Simulation summary

| formula | space group | functional | volume [Å³/atom] |
|---|---|---|---|
| Mn4FeNi3 | Pmmm | SevenNet-l3i5 (machine-learned potential) | 12.2 |